DFT results

compound & symmetry & method & result \\
\hline
BaIn$_2$Te$_3$Se & No. 5 & HSE06 & atomic volume 37 Å^3/atom \\
MgBe$_2$ZnSe$_3$S & No. 8 & GGA-PBEsol & mean clamped-ion dielectric constant 5.917; isotropically averaged refractive index n(λ → ∞) 2.433 \\